- alpha-Al2O3 in R-3c, N on O's site next to N on O's site, charge +2, spin 1, about C1 symmetry, nucleus: N with 1 N at 1.28 Å and 3 Al at 2.01 to 2.12 Å, part of the defect, 1.28 Å from the atom with the most spin: DFT-HSE06 isotropic hyperfine parameter A$_{iso}$ of ¹⁴N 8.88 MHz, ¹⁴N dipolar HFCC A$_{dip}$ (A∥ = A$_{iso}$ + 2A_dip) -11.0 MHz, C$_Q$(¹⁴N) -1.59 MHz, asymmetry parameter of the electric-field-gradient (EFG) tensor 0.78, ∫(ρ↑ − ρ↓) dV over the atom's Voronoi cell 0.792 electrons, s-projected spin magnetization within the atom's PAW sphere 0.016 electrons
- β-Si$_3$N$_4$, C–C complex ($\mathrm{C_{Si}}$–$\mathrm{C_{N}}$), charge 0, spin 1/2, on the N site with 3 Si at a mean 1.73 Å, about Cs symmetry, nucleus: N with 1 C at 1.53 Å and 2 Si at 1.77 Å, 2.51 Å from the atom with the most spin, mean of 2 alike: DD-PBE0 on HSE06 geometries isotropic hyperfine parameter A$_{iso}$ of ¹⁴N 10.3 MHz, ¹⁴N dipolar HFCC A$_{dip}$ (A∥ = A$_{iso}$ + 2A_dip) 1.66 MHz, ∫(ρ↑ − ρ↓) dV over the atom's Voronoi cell 0.028 electrons